Simulation summary

sphalerite zinc telluride, Te-site F (F_Te), charge +1, F relaxed off the site by DFT (PBEsol) => distance from F to Zn (the 2 nearest Zn among the neighbors of F and of its starting site) 2.01 Å, stretching force constant between F and Zn (the 2 nearest Zn among the neighbors of F and of its starting site) 3.5 eV/Å², distance from F to Zn (the 3rd nearest Zn among the neighbors of F and of its starting site) 3.78 Å, stretching force constant between F and Zn (the 3rd nearest Zn among the neighbors of F and of its starting site) -0.2 eV/Å², distance from F to Zn (the 4th nearest Zn among the neighbors of F and of its starting site) 3.79 Å, stretching force constant between F and Zn (the 4th nearest Zn among the neighbors of F and of its starting site) -0.2 eV/Å²
reaction Rh(hfac)(CO)2(g) + 1/2 CH3OH(g) → Rh(s) + 1/2 Hhfac(g) + CF3CHO(g) + 1/4 C2H4(g) + 5/2 CO(g), Hhfac: hexafluoroacetylacetone (enol), hfac: hexafluoroacetylacetonate by RPBE//rev-vdW-DF2 (remark: this method missed its lab check, putting depositions too far uphill) => electronic reaction energy 2.20 eV, reaction free energy with each gas at 1 bar (200 °C) -0.12 eV, reaction free energy with each gas at 1 bar (300 °C) -0.56 eV, reaction free energy with each gas at 1 bar (400 °C) -0.99 eV
cubic zinc selenide, Na interstitial defect (Na_i), in the lowest form on its migration path by DFT (r2SCAN) (remark: not checked against measurements) => isotropic principal value of the elastic dipole (positive if it expands the crystal) (charge +1, Fermi level at the valence band top) 7.1 eV
amorphous HfF4, ligand transfer F* + SOCl2 → Cl* + SOFCl, which hands Cl to a top Hf atom (originally bonded to 6 F), 1.39 nm² cell by transition-state theory on rev-vdW-DF2//r²SCAN+rVV10 (remark: r2SCAN+rVV10 missed its lab check on barriers; a lower path may exist; one site of one small amorphous model; the barrier may be largely the molecule's release from another site; the products lie above the transition state) => log10 of the rate of crossing the barrier in s⁻¹ (from the gas at 1 Torr, per free site, 150 °C) -0.9, log10 of the rate of crossing the barrier in s⁻¹ (from the gas at 1 Torr, per free site, 250 °C) -0.7, log10 of the rate of crossing the barrier in s⁻¹ (from the gas at 1 Torr, per free site, 350 °C) -0.5, log10 of the rate constant of crossing the barrier in s⁻¹ (from the adsorbed state, 150 °C) 3.2, log10 of the rate constant of crossing the barrier in s⁻¹ (from the adsorbed state, 250 °C) 5.0, log10 of the rate constant of crossing the barrier in s⁻¹ (from the adsorbed state, 350 °C) 6.2
amorphous In-Ga-Zn-O (In:Ga:Zn = 2:1:3), O atom (neighbours In at 2.11 Å (which has 5 O), In at 2.17 Å (6 O), In at 2.17 Å (6 O), In at 2.22 Å (6 O)), defect-free, quenched sample 7, 1 eV broadening, energy scale calibrated to ZnO's measured peak by r²SCAN with a full core hole (remark: not checked against measurements; a learned potential made the glass) => peak cross-section of the O K-edge absorption (1st of 3 peaks) 0.98 Mb, peak cross-section of the O K-edge absorption (2nd of 3 peaks) 0.61 Mb, peak cross-section of the O K-edge absorption (3rd of 3 peaks) 1.09 Mb
pristine IrO2(110) surface, etch step *Ir + *OH + HBr(g) → *Ir-Br + H2O(g) (HBr turning OH into H2O; once the site has reacted with 1 HBr), 1.20 nm² cell by r²SCAN+rVV10 (remark: not checked against measurements; a better way to the gas may need less) => desorption energy of the gaseous product 2.66 eV
gaseous GaCl2I, name: dichloroiodogallium by binary-encounter-Bethe (BEB) theory on G0W0 levels//ωB97X-D3(BJ) (remark: not checked against measurements) => electron-impact ionization rate coefficient (Maxwellian electrons, kT = 2 eV) 3.8e-16 m³/s, electron-impact ionization rate coefficient (Maxwellian electrons, kT = 3 eV) 3.4e-15 m³/s, electron-impact ionization rate coefficient (Maxwellian electrons, kT = 5 eV) 2.2e-14 m³/s, electron-impact ionization rate coefficient (Maxwellian electrons, kT = 10 eV) 1.1e-13 m³/s
cubic purple plague (space group Fm-3m, No. 225), unsupported (100) film with a thickness of 0.5 nm, made, 3 atomic layers, both faces Al-terminated by DFT (r2SCAN) (remark: not checked against measurements) => excess energy over the bulk crystal (0 K, surplus atoms referred to Al metal) 0.716 eV/atom, excess energy per nominal surface area (0 K, surplus atoms referred to Al metal) 1.59 J/m²
Sb_2/Ge(100)-p(2×2), clean, asymmetric dimers, unreacted with the surface by DFT (PBEsol) (remark: the same calculation in r2SCAN+rVV10 missed its lab check) => energy of the heaped or upright form less the flat-lying form 2.56 eV
dissociation of adsorbed Al(N(CH3)2)2(EtCp) into Al(N(CH3)2)(EtCp) and N(CH3)2, both adsorbed, on Al/Ru-terminated RuAl(110) by harmonic transition-state theory on r²SCAN+rVV10//rev-vdW-DF2 (remark: the same calculation in rev-vdW-DF2 missed its lab check on barriers; the slab's lower magnetic state isn't used) => log10 of the reaction probability per collision from the gas (300 °C) 0.0
monoclinic zirconia (space group P21/c, No. 14), Zr-site Ga (Ga_Zr), charge 0, spin 1/2, about C1 symmetry, nucleus: O with 1 Ga at 2.03 Å and 2 Zr at 2.03 to 2.05 Å, 2.71 Å from the atom with the most spin by r²SCAN on HSE06 geometries (remark: a lower, rearranged state exists; in a test radical the isotropic part was over 25% off the all-electron value) => isotropic ¹⁷O hyperfine coupling a -4.18 MHz, axial ¹⁷O hyperfine coupling b (A∥ = a + 2b) -5.80 MHz
amorphous In-Ga-Zn-O (In:Ga:Zn = 2:3:1), Ga atom (bonded to 4 O at 1.81 to 1.92 Å) (the lower in coupling of 2 such), defect-free, quenched sample 8 by DFT (r2SCAN) (remark: such values missed their lab check; a learned potential made the glass) => quadrupole coupling C_Q of ⁷¹Ga 22.4 MHz, field-gradient asymmetry η 0.47
rutile germanium dioxide (space group P42/mnm, No. 136), vacancy-Si pair (V_O–Si_Ge), charge +1, spin 1/2, about C2v symmetry, nucleus: Ge with 6 O at 1.87 to 1.91 Å, 3.42 Å from the atom with the most spin, mean of 4 alike by r²SCAN on HSE06 geometries (remark: this charge is never the stable one) => quadrupole coupling eQVzz/h of ⁷³Ge 16.2 MHz, net spin on the atom (in its Voronoi cell) 0.005 electrons
cubic AlSc (space group Pm-3m, No. 221), Sb dissolved, rich limits set by the pure elements or spontaneous vacancies, ignoring other compounds by RPBE on r²SCAN geometries (remark: the same calculation in r2SCAN missed its lab check; may not be converged with the cell's size; this route is in doubt) => equilibrium activation energy of diffusion by Sc vacancies, from its most stable site (Sc-rich) 3.86 eV, equilibrium activation energy of diffusion by Sc vacancies, from its most stable site (Al-rich) 1.27 eV
[TiCl(OH)(H2O)4]⁺ cation in water, octahedral, doublet by ωB97M-V/SMD//B3LYP-D4 with no outer waters => HOMO energy -8.538 eV, LUMO energy (may be a diffuse state) 0.395 eV, continuum solvation energy -415.0 kJ/mol, dipole moment (about the center of mass) 16.57 D
transition state of the gas-phase ligand exchange Al(N(CH3)2)3 + Si2H6 → AlH(N(CH3)2)2 + CH3N(CH3)SiH2SiH3, singlet path by ωB97X-D3(BJ) => magnitude of the imaginary frequency 97 cm-1, Al-Si distance (additional bond between the two reactants) 2.72 Å, Al-Si Mayer bond order (additional bond between the two reactants) 0.21, total Hirshfeld charge on the first reactant's atoms 0.08 e
Sb-doped α-Ga2O3 (R-3c) with 6.25% of the Ga sites substituted (2.6×10²¹ cm⁻³), periodic array of neutral dopants, at the undoped r2SCAN lattice, no spin-orbit coupling by DFT (r2SCAN) (remark: not checked against measurements) => calculated mean energy of the Sb s level in the gap (above the valence band edge) 2.68 eV, calculated bottom of the Sb s level in the gap (above the valence band edge) 2.31 eV, calculated top of the Sb s level in the gap (above the valence band edge) 2.75 eV, filling of the Sb s level in the gap 100 %, share on Sb of the Sb s level in the gap 35 %
gaseous Si(NMe2)2(OMe), name: bis(dimethylamido)(methoxo)silicon by binary-encounter-Bethe (BEB) theory on G0W0 levels//ωB97X-D3(BJ) (remark: not checked against measurements) => total electron-impact ionization cross section at 8 eV 0.125 Å², total electron-impact ionization cross section at 10 eV 0.785 Å², total electron-impact ionization cross section at 12 eV 1.75 Å², total electron-impact ionization cross section at 15 eV 4.00 Å², total electron-impact ionization cross section at 20 eV 9.48 Å², total electron-impact ionization cross section at 30 eV 17.5 Å²
hexagonal ruthenium (space group P63/mmc, No. 194), substitutional-interstitial Cu-H pair (Cu on the Ru site), 96-site supercell, 4.27 Å apart, sharing 1 host neighbour, H beside 6 Ru by DFT (r2SCAN) => change in the relaxation volume on pairing -0.1 Å³, largest displacement of a host atom 0.04 Å, Bader charge of Cu 0.06 e, shortest Cu-Ru distance 2.64 Å, displacement of Cu off the lattice site 0.01 Å, Bader charge of H -0.20 e
cubic AlPt (space group P213, No. 198), unsupported (100) film with a thickness of 0.73 nm, made, 6 atomic layers, both faces Al/Pt-terminated and cut 0.92 Å above the next Al/Pt layer, with 4.2 N atoms/nm² adsorbed in an ordered layer on the top face, 300 K, current along the more conductive in-plane <100> axis by PBEsol on rescaled r²SCAN geometries (remark: not checked against measurements) => ballistic conductance per width 3.48 G₀/nm, ballistic conductance per cross-sectional area 0.369 ×10¹⁵ S/m², ratio to the bulk's ballistic conductance per area 1.77, ratio to the bulk's conductivity (at the same constant relaxation time) 1.48, ratio to the clean film's ballistic conductance (along the same crystal direction) 0.755
gaseous InBr3(NHMe2), name: tribromo(dimethylamine)indium by binary-encounter-Bethe (BEB) theory on G0W0 levels//ωB97X-D3(BJ) (remark: not checked against measurements) => total electron-impact ionization cross section at 100 eV 24.0 Å², total electron-impact ionization cross section at 200 eV 18.7 Å², total electron-impact ionization cross section at 500 eV 10.9 Å², total electron-impact ionization cross section at 1000 eV 6.58 Å²
V_O with added Cl near the a-HfO2/a-SiO2 interface, 0.3 Å into the amorphous HfO2 from interface 1 by HISS (remark: one site in one model; not checked against measurements) => binding energy (positive if bound) relative to a free Cl atom (charge +1 before and after) 4.34 eV, binding energy (positive if bound) relative to a free Cl atom (charge 0 before and after) 1.72 eV, binding energy (positive if bound) relative to a free Cl atom (Fermi level at the CBM of amorphous HfO2) 4.63 eV
pre-reactive complex of the abstraction CoCl2 + SiCl3 → CoCl + SiCl4 in the gas phase, triplet by ωB97M-V//ωB97X-D3(BJ) (remark: not checked against measurements) => enthalpy at 298 K relative to the separated reactants -111.4 kJ/mol
otherwise clean (10-10)-oriented AlN surface, reaction H2O(g) + Cl* → OH* + HCl(g) (exchange with a surface group; the molecule's H atom bonds to the surface group's Cl atom, and the rest of the molecule stays on the surface) at a surface Al atom, a neighbouring N bears H, 1.23 nm² cell by r²SCAN+rVV10 (remark: not checked against measurements; a barrierless path may exist; the saddle may be that of another motion) => activation barrier (from the adsorbed state) 0.28 eV, transition-state energy (relative to the separated reactants) 0.26 eV, reverse barrier (from the adsorbed products) 0.41 eV, overall barrier (largest rise from any state to a later one, desorption included) 0.81 eV
wurtzite gallium nitride, F-As pair (F_N–As_N), charge +1, spin 1/2, about C1 symmetry, nucleus: Ga with 2 N at 1.92 Å and 1 As at 2.28 Å, with the most spin by PBEsol on HSE06 geometries (remark: this charge is never the stable one) => quadrupole coupling eQVzz/h of ⁶⁹Ga 36.9 MHz, net spin on the atom (in its Voronoi cell) 0.284 electrons
zinc-blende ZnS(110) with 1 H2S per top Zn (⅓ dissociated into SH and H), Zn atom (in C2H5Zn; bonded to C, and to 3 S of the surface) of the adsorbed product of the step S-H* + ZnEt2 → S-ZnEt* + C2H6, coverage 0.82 per nm² by PBEsol ΔSCF on r²SCAN+rVV10 geometries (remark: its lab check passed, but had no case like this; the surface is metastable, as it has a lower form; the product may have lower forms) => core-level Zn 2p3/2 binding-energy shift (relative to the substrate's own line) -0.60 eV
a-SiO2 with 4.1 surface OH sites per nm², band of the O-H stretch of hydrogen-bonded OH bonded to Si (the higher in wavenumber of 2 such; one mode per cell) at the reacting site before the step O-H* + O-Hf(OH)3* → (O)2Hf(OH)2* + H2O (earlier: HfCl4 binds at O-H and loses Cl as HCl, then H2O replaces the grafted group's Cl with OH, releasing HCl (three times)), 1.5 nm² cell by DFT (PBEsol) (remark: not checked against measurements; one small patch, and a learned potential made the glass; rough, from few k-points) => infrared intensity (per cell, summed over both in-plane directions) 1300 km/mol
the reaction Al(CH3CH(CH2)CH3)2* + Ti(CH3)Cl3* → Al(CH3CH(CH2)CH3)2Cl* + Ti(CH3)Cl2* on Al-terminated Al3Ti(110) by optB88-vdW//rev-vdW-DF2 (remark: the same calculation in rev-vdW-DF2 missed its lab check; only an estimate, as no saddle converged) => activation barrier from the separately adsorbed reactants 0.50 eV
amorphous In-Ga-Zn-O (In:Ga:Zn = 1:3:6), Zn atom (bonded to 4 O; 3.39 Å from the defect) (the lower in shift of 2 such) at an O vacancy holding one H (charge -1; as H on metal; the missing O was bonded to 1 Ga and 2 Zn; nearest metals Ga at 1.8 Å, Zn at 1.9 Å, Zn at 2.5 Å, Ga at 2.9 Å and Zn at 3.4 Å) by DFT (r2SCAN) (remark: not checked against measurements; a learned potential made the glass; it may ionize in a larger cell; metals trap two of the electrons, and in HSE06 such forms are almost never as stable as charge +1; without the cell's charged background, about 0.2 eV higher per unit of positive charge; with the core hole its sign may differ) => initial-state Zn 1s binding-energy shift (relative to its element's mean in the defect-free film) -0.06 eV, initial-state Zn 1s binding-energy shift (relative to the same atom without the defect) 0.19 eV
InSb (F-43m) with Cd on 6.25% of the In sites (9.0×10²⁰ cm⁻³), periodic array of neutral dopants, at the undoped r2SCAN+rVV10 lattice, no spin-orbit coupling by LAK on r²SCAN geometries (remark: not checked against measurements) => shift of the valence band edge on doping (aligned at the host's cores) 0.108 eV, spectral weight kept by the valence band edge 98 %, share of the valence band edge on Cd 2.2 %, shift of the conduction band edge on doping (aligned at the host's cores) 0.116 eV, spectral weight kept by the conduction band edge 98 %, share of the conduction band edge on Cd 2.2 %
LaAlO3 in the amorphous state, reaction Al-O + H2S → Al-SH + H-O of one molecule with one Al-O bond, at one 1.72 Å bond picked as typical, with the attacked Al bonded to 4 O, and the leaving O to 1 Al and 2 La at angles of 127° and 127° to the bond by PBE0-D3(BJ) on r²SCAN+rVV10 geometries (remark: a learned potential made the glass) => calculated gap of the cell at Γ (before the molecule comes) 6.04 eV
cubic titanium nitride (375) (space group Fm-3m, No. 225), unreconstructed, vicinal to Ti-ended (111), lowest-energy edge termination in PBEsol at midway chemical potentials, whose least coordinated atom is Ti with 3 neighbours, with 1 more N atom per period than the crystal and its terraces would have by DFT (PBEsol) (remark: not checked against measurements) => work function 3.89 eV; vs lab value: TiN (Fm-3m): work function 3.74 eV